Computed values

compound & space group & theory & shear modulus [GPa] & Young's modulus [GPa] \\
\hline
Ba$_{2}$SrCa$_{2}$Si$_{2}$N$_{6}$ & C2/c, monoclinic & DFT-r2SCAN & 42 & 108 \\
BaLaAg$_{10}$ & Pmmm, orthorhombic & DFT-r2SCAN & 22 & 59 \\
CrAu$_{4}$Al & Pmmm, orthorhombic & DFT-r2SCAN & 22 & 62 \\
AgTaF$_{6}$ & P4$_{2}$/mcm, tetragonal & DFT-r2SCAN & 4 & 12 \\
Zn2Ga2S5 & P1 & DFT-r2SCAN & 31 & 78 \\
YZn$_{2}$AuO$_{4}$ & P$\bar{3}$m1, trigonal & DFT-r2SCAN & 35 & 97 \\
Sc$_{6}$Ni$_{8}$Zn$_{15}$ & Fm$\bar{3}$m, cubic & DFT-r2SCAN & 54 & 140 \\
Sr$_{4}$SnTeSe & I2$_{1}$2$_{1}$2$_{1}$, orthorhombic & r2SCAN+rVV10 & 18 & 45 \\
Fe3Co4Al & P4/mmm & DFT-r2SCAN & 122 & 305 \\
CuMo$_{3}$Te$_{6}$ & P3m1, trigonal & r2SCAN+rVV10 & 24 & 59 \\
K8Zn4Ge4O15(O2) & P21 & DFT-r2SCAN & 27 & 71 \\
Ba$_{4}$SrGe$_{3}$ & I4/mcm, tetragonal & DFT-PBEsol & 16 & 40 \\
Mg$_{3}$In$_{2}$Si$_{3}$O$_{12}$ & Pnma, orthorhombic & DFT-r2SCAN & 66 & 166 \\
Y16Si11Te & P-4 & DFT-r2SCAN & 43 & 108 \\
ZnInO(PO$_{4}$) & Pnnm, orthorhombic & r2SCAN+rVV10 & 40 & 103 \\
RhSn11Ge3SbO32 & C2/m & DFT-r2SCAN & 101 & 261 \\
NaMo$_{3}$N$_{4}$ & P$\bar{3}$m1, trigonal & DFT-r2SCAN & 144 & 360 \\
Ba$_{2}$BeAlO$_{3}$N & C2/m, monoclinic & r2SCAN+rVV10 & 34 & 93 \\
ordered Cs$_{0.5}$Li$_{0.5}$Sn & P6$_{3}$/mmc, hexagonal & r2SCAN+rVV10 & 8 & 19 \\
LiEuN & P4$_{2}$/mmc, tetragonal & DFT-r2SCAN & 34 & 88 \\
NbO & Pm$\bar{3}$m, cubic & DFT-r2SCAN & 158 & 394 \\
Cu$_{2}$Zn$_{2}$Ge & P$\bar{3}$m1, trigonal & DFT-PBEsol & 44 & 115 \\
SmTiO$_{2}$N & Pc, monoclinic & DFT-r2SCAN & 105 & 266 \\
monoclinic LaTaO$_{4}$ & - & DFT-r2SCAN & 60 & 157 \\
ordered Hf$_{0.25}$Ti$_{0.75}$O$_{2}$ & Cm, monoclinic & r2SCAN+rVV10 & 61 & 165 \\
Sc3AlC3 & Pnma & DFT-r2SCAN & 98 & 241 \\
Ta$_{2}$WPt & P4/nmm, tetragonal & DFT-r2SCAN & 69 & 190 \\
Y$_{4}$BiSb$_{3}$ & P6$_{3}$/mmc, hexagonal & DFT-r2SCAN & 38 & 96 \\
BaCoN & Pnma & DFT-r2SCAN & 23 & 60 \\
KSr$_{2}$PbCuO$_{4}$ & P$\bar{1}$, triclinic & DFT-r2SCAN & 28 & 71 \\
paramontroseite VO2 & Pnma & r2SCAN+U & 73 & 187 \\
RhTaO4 & I41md & r2SCAN+rVV10 & 89 & 240 \\